First-principles data

According to r²SCAN, an orthorhombic Fe3NiAl4(001) slab [#51] has a surface energy γ of 2.1 J m⁻².